Calculations on the (010) surface of AgCdInSe3 (space group Cm) with r2SCAN+rVV10 yield a valence band maximum below the vacuum level of 5.72 eV.